| crystal | space group | theory | remark | energy of mixing from Hg2NCl and Hg2NI in the P63/mmc structure [meV/atom] |
|---|---|---|---|---|
| Hg<sub>8</sub>N<sub>4</sub>I<sub>3</sub>Cl | P-3m1 | PET-OMat-S (machine-learned potential) | doubtful: the cell and its end members may not have kept one structure | 1.326 |